compound	case	functional	remark	result
amorphous In-Ga-Zn oxide (In:Ga:Zn = 3:1:1)	O atom (bonded to 3 In and 1 Zn; 3.44 Å from the defect) at an O vacancy with one H 3.9 Å away (charge -1; as H on metal; the missing O was bonded to 2 In and 1 Zn; the metals nearest to the vacant site are Ga at 1.1 Å, Zn at 1.8 Å, Zn at 2.0 Å, In at 3.3 Å and Zn at 3.4 Å)	LAK on r2SCAN geometries	such values missed their lab check; a learned potential made the glass; it may ionize in a larger cell; metals trap two of the electrons, and in HSE06 such forms are almost never as stable as charge +1	¹⁷O NMR quadrupolar coupling parameter C_Q -1.68 MHz
amorphous 3:2:1 indium-gallium-zinc oxide	O atom (bonded to 1 In, 1 Ga and 2 Zn; 3.01 Å from the defect) at interstitial H (charge -1; as a hydroxyl; nearest metals Ga at 2.4 Å, Ga at 2.5 Å, In at 2.6 Å, In at 2.9 Å and Ga at 3.3 Å)	DFT-r2SCAN	such values missed their lab check; a learned potential made the glass; metals trap two of the electrons, and in HSE06 such forms are almost never as stable as charge +1	¹⁷O NMR quadrupolar coupling parameter C_Q -2.33 MHz; electric-field-gradient (EFG) asymmetry η 0.28
amorphous InZnO_x (In/Zn = 1/2)	O atom (bonded to 2 In and 2 Zn; 3.35 Å from the defect) at an O vacancy with one H 2.6 Å away (charge -1; as H on metal; the missing O was bonded to 2 In and 1 Zn; the metals nearest to the vacant site are Zn at 1.7 Å, In at 1.7 Å, In at 1.9 Å, In at 3.2 Å and Zn at 3.7 Å)	DFT-r2SCAN	such values missed their lab check; a learned potential made the glass; metals trap two of the electrons, and in HSE06 such forms are almost never as stable as charge +1	¹⁷O NMR quadrupolar coupling parameter C_Q 1.64 MHz; electric-field-gradient (EFG) asymmetry η 0.72
amorphous InZnO_x (In/Zn = 1/3)	O atom (bonded to 4 Zn; 3.17 Å from the defect) at interstitial H (charge -1; as H on metal; nearest metals Zn at 1.7 Å, Zn at 1.8 Å, Zn at 2.4 Å, Zn at 3.0 Å and Zn at 3.3 Å)	HSE06 on r2SCAN geometries	such values missed their lab check; a learned potential made the glass; it may ionize in a larger cell; usually not the lowest form at this charge; the sign means little, as η is near 1	¹⁷O NMR quadrupolar coupling parameter C_Q -2.25 MHz
amorphous InGaO_x (In/Ga = 1/2)	O atom (bonded to 3 In and 1 Ga; 3.10 Å from the defect) at an O vacancy (charge 0; the missing O was bonded to 2 In and 2 Ga; nearest metals In at 1.8 Å, Ga at 2.1 Å, Ga at 2.1 Å, In at 2.6 Å and Ga at 3.3 Å)	LAK on r2SCAN geometries	such values missed their lab check; a learned potential made the glass	¹⁷O NMR quadrupolar coupling parameter C_Q -2.92 MHz
amorphous 4:1:1 indium-gallium-zinc oxide	O atom (bonded to 3 In and 1 Ga at 1.96 to 2.27 Å), quenched sample no. 5, free of defects	LAK on r2SCAN geometries	such values missed their lab check; a learned potential made the glass	¹⁷O NMR quadrupolar coupling parameter C_Q -2.06 MHz
amorphous 2:3:1 indium-gallium-zinc oxide	O atom (bonded to 3 Ga; 3.94 Å from the defect) at interstitial H (charge -1; as H on metal; nearest metals In at 1.9 Å, In at 2.0 Å, Ga at 2.7 Å, In at 3.1 Å and Zn at 3.2 Å)	HSE06 on r2SCAN geometries	such values missed their lab check; a learned potential made the glass; usually not the lowest form at this charge; includes a lasting rearrangement of the glass	¹⁷O NMR quadrupolar coupling parameter C_Q 5.38 MHz
amorphous 2:1:3 indium-gallium-zinc oxide	O atom (bonded to 2 In, 1 Ga and 1 Zn; to 1 In, 1 Ga and 1 Zn without the defect; 2.48 Å from the defect) at interstitial H (charge -1; as H on metal; nearest metals In at 1.8 Å, Zn at 2.4 Å, Zn at 2.5 Å, In at 2.8 Å and Zn at 3.0 Å)	HSE06 on r2SCAN geometries	such values missed their lab check; a learned potential made the glass; usually not the lowest form at this charge	¹⁷O NMR quadrupolar coupling parameter C_Q -5.20 MHz